Calculated properties

Compound, Symmetry, Case, Functional, Remark, Result
a single Co adatom on Cu(110) under 1.5% of biaxial tension, -, -, r2SCAN+rVV10, "not checked against measurements; the adatom is metastable, as it's lower once it enters or rearranges the surface", hopping diffusion barrier in the easiest direction 0.345 eV; hopping diffusion barrier in the second easiest direction 1.470 eV; barrier for exchange with a surface atom 0.373 eV
the gas-phase insertion RhCl3 + GeH2 → Rh(GeH2Cl)Cl2, -, -, PW6B95-D3(BJ)//ωB97X-D3(BJ), the same calculation in ωB97M-V missed its lab check on transition metals' reaction enthalpies; a ground state's spin is unsure, reaction enthalpy at 298 K -322.1 kJ/mol
amorphous Ga2O3, -, "O atom (bonded to 3 Ga; 2.62 Å from the defect) at an O vacancy (charge 0; the missing O was bonded to 3 Ga; nearest metals Ga at 1.4 Å, Ga at 1.5 Å, Ga at 2.3 Å, Ga at 3.3 Å and Ga at 3.3 Å)", r2SCAN meta-GGA, not checked against measurements; a learned potential made the glass; with the core hole its sign may differ, initial-state O 1s binding-energy shift (relative to its element's mean in the defect-free film) 0.10 eV; initial-state O 1s binding-energy shift (relative to the same atom without the defect) -0.11 eV
zinc blende GaN with Li on 12.5% of the cation sites and Ta on 12.5% of the cation sites, -, "stress-free, one quasi-random Ga36Li6Ta6N48 cell", r2SCAN+rVV10, not checked against measurements, energy relative to the wurtzite phase -49.0 meV per formula unit
free-standing (210) slab of antipolar orthorhombic (Pbca) ZrO2 with 8 cation layers, -, "indexed on a 10.1 × 5.3 × 5.1 Å cell, with 6 H2O taken up on each face per 74 Å² cell", one-shot HSE06 on r2SCAN+rVV10 orbitals and geometries, not checked against measurements; sensitive to the arrangement of H; the k-mesh can miss a band edge, ionisation energy (mean of both faces) 7.15 eV; electron affinity (mean of both faces) 1.51 eV; theoretical band gap (counting any surface states) 5.6 eV
reaction HfCp2* + H* → Hf(Cp)* + CpH* on Si-terminated HfSi(210) (axes b < c < a), -, -, r2SCAN+rVV10//rev-vdW-DF2, "the same calculation in rev-vdW-DF2 missed its lab check; the saddle is only one stage's, and another may be higher; a lower path, on which other bonds change too, may exist; DFT didn't follow the whole path", activation barrier from the separately adsorbed reactants 1.49 eV
GaAs, -, "complex formed by a gallium antisite on the arsenic site and a gallium antisite on the arsenic site, charge +1, spin 1/2, about Cs symmetry, nucleus: Ga with 3 As at 2.45 to 2.54 Å and 1 Ga at 2.56 Å, 5.14 Å from the atom with the most spin", HSE06 hybrid DFT, the ground state is unsure; the isotropic part lacks core polarization, principal ⁶⁹Ga hyperfine value (smallest in size) -29.7 MHz; principal ⁶⁹Ga hyperfine value (middle in size) -30.0 MHz; principal ⁶⁹Ga hyperfine value (largest in size) -38.1 MHz
amorphous Ru72B28 with one Ru atom replaced by Zr, -, mean over sites, RPBE on r2SCAN geometries, not checked against measurements; a learned potential made the glass; some hops don't start from their lowest state; only 1 site gave a value; sites were chosen for an easy hop of the host's atom, binding energy to a neighbouring Ru vacancy (positive if they attract) 0.04 eV; barrier to hop into a neighbouring Ru vacancy 0.08 eV
GaSb, F-43m, "Ga-site Be at the 30° Sb-core Shockley partial, Burgers vector 1/6⟨112⟩, line along ⟨110⟩, glide plane (111), core structure: glide set, with its core atoms paired along the line, one defect per 17.3 Å of line", r2SCAN meta-GGA, "this method missed its lab check in Si; includes the potential of a charged line, which depends on the cell", "binding energy to the dislocation (positive if they attract, charge -1) 0.18 eV"
"protolysis of CpRh(C2H4)2 by PH3 in the gas phase, giving Rh(C2H4)2(PH2) and cyclopentadiene", -, -, PBE0-D3(BJ)//ωB97X-D3(BJ), the same calculation in ωB97M-V missed its lab check on transition metals' reaction enthalpies, reaction enthalpy at 298 K 105.5 kJ/mol
hydroxylated m-HfO2(-111) with 2.3 terminal and 2.3 bridging OH groups per nm², -, "band of the Mo-O stretch of O bonded to Mo (the higher in wavenumber of 2 such; one mode per cell) at the reacting site after the step O-H* + MoOCl4 → O-MoOCl3* + HCl, 1.3 nm² cell", rev-vdW-DF2, "not checked against measurements; other bonds also changed, which the equation doesn't show; the product may have lower forms", "infrared intensity (per cell, field normal to the surface) 74 km/mol"
β-Si3N4(0001) with 6.0 NH2 and 6.0 NH per nm², -, "band of the antisymmetric deformation of CH3 bonded to O (4 modes per cell) at the reacting site after the step N-H* + Si(nPr)(OMe)3 → N-Si(nPr)(OMe)2* + MeOH, 1.5 nm² cell", rev-vdW-DF2, such values missed their lab check in r2SCAN+rVV10; the product may have lower forms, harmonic wavenumber (intensity-weighted mean) 1442 cm-1